Computed values

DFT (r2SCAN) run on L10 AuCu, Ge_Au defect, on 1 of 16 sublattice sites finished: a-axis lattice constant = 2.890 Å, lattice constant c = 3.469 Å, ⟨d⟩ from the doped site to its 12 NNs = 2.716 Å, relative change in volume per atom = -0.237 %
DFT (r2SCAN) run on kesterite-type CZTSe finished: a-axis lattice constant = 5.699 Å, lattice constant c = 11.38 Å; vs lab value: a = 5.696, c = 11.385 Å (powder, XRD)
DFT-PBEsol run on RbH2OF (Pnma) finished: a-axis lattice constant = 7.915 Å, lattice parameter b = 4.148 Å, lattice constant c = 8.417 Å, density = 2.944 g/cm3, avg. NN distance r_NN = 1.484 Å, shortest nearest-neighbor distance = 1.006 Å
DFT (r2SCAN) run on Co4 Nb1 Ti5 (P4/mmm) finished: a-axis lattice constant = 2.985 Å, lattice constant c = 15.94 Å, density = 6.641 g/cm3, avg. NN distance r_NN = 2.613 Å, shortest nearest-neighbor distance = 2.577 Å
r2SCAN+D3(BJ) run on Hf1 Se6 Zr2 (P-31m), Sn_Zr defect, on 1 of 6 sublattice sites finished: a-axis lattice constant = 6.549 Å, lattice constant c = 6.196 Å, ⟨d⟩ from the doped site to its 6 NNs = 2.711 Å, relative change in volume per atom = 0.743 %
DFT-PBEsol run on Ba3 Bi1 Hf2 O9 (P-3), Sr_Ba defect (site 2 of 2), on 1 of 9 sublattice sites finished: a-axis lattice constant = 5.961 Å, lattice constant c = 7.319 Å, ⟨d⟩ from the doped site to its 12 NNs = 2.957 Å, relative change in volume per atom = -0.687 %
DFT (r2SCAN) run on Ac1 H1 O1 (F-43m) finished: a-axis lattice constant = 5.901 Å
DFT (r2SCAN) run on Li8 Pb3 (C2/m), Ge_Pb defect (14-fold site), on 1 of 9 sublattice sites finished: a-axis lattice constant = 8.168 Å, lattice parameter b = 4.701 Å, lattice constant c = 10.93 Å, ⟨d⟩ from the doped site to its 14 NNs = 3.021 Å, relative change in volume per atom = -2.306 %
DFT-PBEsol run on Ni1 Pd3 (C2/m) finished: a-axis lattice constant = 5.357 Å, lattice parameter b = 5.356 Å, lattice constant c = 8.071 Å
DFT (r2SCAN) run on Co1 Rh3 Zr4 (Pm) finished: a-axis lattice constant = 5.243 Å, lattice parameter b = 4.411 Å, lattice constant c = 6.088 Å, density = 8.640 g/cm3, avg. NN distance r_NN = 2.592 Å, average distance between Rh and its 11 nearest neighbours = 2.866 Å
DFT (r2SCAN) run on Pb3 Zr5 (P63/mcm), Sc_Zr defect (8-fold site), on 1 of 20 sublattice sites finished: a-axis lattice constant = 8.614 Å, lattice constant c = 5.876 Å, ⟨d⟩ from the doped site to its 8 NNs = 3.002 Å, relative change in volume per atom = -0.101 %
DFT (r2SCAN) run on As1 B3 In3 P5 (P3m1) finished: a-axis lattice constant = 3.681 Å, lattice constant c = 19.03 Å